First-principles data

According to r²SCAN-D4/SMD//B3LYP-D4, the aqueous SiH₂(NH₂)-NHSiH₃ + H2O reaction (Si–N cleavage, cluster model of hydrogen-rich nitride or polysilazane) (neat H₂O, associative path, 3 added explicit H₂O) (remark: this method missed its lab check) has a ΔG_RC relative to isolated reactants (T = 25 °C) of 11.2 kJ mol⁻¹, a Gibbs free energy of the first transition state (Si-O bond formation) relative to the separated reactants at 25 °C of 69.5 kJ mol⁻¹, a free-energy difference at 25 °C (first intermediate, an adduct, minus separated reactants) of -16.3 kJ mol⁻¹, a Gibbs free energy change from the isolated reactants to the second transition state (hydrogen transfer) at 25 °C of 9.7 kJ mol⁻¹, a relative Gibbs energy of the adduct INT2 (25 °C, separated reactants as zero) of 7.9 kJ mol⁻¹ and a Gibbs free energy change for forming the third intermediate (adduct) from the isolated reactants at 25 °C of -8.3 kJ mol⁻¹.

At the r²SCAN+rVV10 level, a C atom (bonded to 3 H and Si; one of 3 alike) of intact adsorbed SiMe3(NMe2) on bare, unpassivated (100) MgO (surface coverage 0.71 nm⁻²) shows a bond distance R(C–H) of 1.09 angstrom, a bond distance R(C–Si) of 1.87 angstrom and a vertical position with respect to the top non-H surface atom prior to adsorption of 3.0 angstrom.

According to HSE06, a C vacancy near the interface of SiO2 on 4H-SiC(1-100) (in 4H-SiC, 5.6 Å from interface 1, site coordinated by 4 Si) (remark: one site in one model; shallow levels aren't counted) has a lowest-formation-energy charge state with the Fermi level at the valence band edge of 4H-SiC of 2 e and a stable charge state at the CBM of 4H-SiC of -4 e.

At the a collision-limit estimate on r²SCAN-D4//PBE0-D3(BJ) with Lindemann falloff level, the gas-phase reaction Al(CH3)3 → Al(CH3)2 + CH3 (remark: not checked against measurements) shows a lg(k_upper / s⁻¹) at 300 °C, 100 Pa of N₂ of -11.4.

According to r²SCAN+rVV10, a free-standing (112) film of 6 cation layers cut from anatase (I41/amd) TiO2 (with 1 H2O taken up on each face per 29 Å² cell) (remark: not checked against measurements) has a surface stress f along the 5.34 Å cell axis (f > 0 for tension) of -0.67 N/m, a τ_⊥ (surface stress normal to the 5.34 Å cell edge, tension positive) of 0.84 N/m and an absolute shear surface stress along the 5.34 Å lattice vector of 0.00 N/m.

At the r2SCAN level, an In atom (bonded to 6 O; 3.35 Å from the defect) at an O vacancy (charge +2; the missing O was bonded to 1 In and 2 Ga; nearest metals Ga at 1.6 Å, Ga at 2.1 Å, In at 2.3 Å, In at 3.3 Å and Zn at 3.6 Å) in a-InGaZnO₄ (cooling rate 270 K/ps) (remark: such values missed their lab check, which had only other elements; a learned potential made the glass; includes a lasting rearrangement of the glass) shows a QCC C_Q for In-115 of 177 MHz and an asymmetry η_Q of the quadrupole coupling tensor of 0.06.

At the PBEsol level, boron interstitial at an edge dislocation with Burgers vector b = 1/2⟨110⟩ in Al (#225) (dislocation with b = 1/2⟨110⟩ lying along ⟨112⟩ in the (111) slip plane, defect–image distance 9.8 Å along the line) (remark: the same calculation in r2SCAN missed its lab check) shows a defect–dislocation binding energy, positive for attraction of 0.50 eV.

At the transition-state theory on HSE06-D3(BJ)//r²SCAN+rVV10 level, the etch step (*Si)3SiF + H2O(g) → (*Si)2SiF(OH) + *SiH (H2O breaking the Si-Si back bond) on Si(111) capped by a monolayer of H, one on each topmost Si (simulation cell with a 1.15 nm² cross-section parallel to the surface) (remark: r2SCAN+rVV10 missed its lab check on barriers) shows a log10 of the reaction rate per free site (s⁻¹) from the gas at 1 Torr and 25 °C of -23.4, a log10 of the reaction rate per free site (s⁻¹) from the gas at 1 Torr and 250 °C of -12.4, a log10 of the reaction rate per free site (s⁻¹) from the gas at 1 Torr and 600 °C of -6.4, a log10 of the rate coefficient in s⁻¹ for crossing the activation barrier from the adsorbed state, 25 °C of -17.2 and a log10 of the rate coefficient in s⁻¹ for crossing the activation barrier from the adsorbed state, 250 °C of -5.3.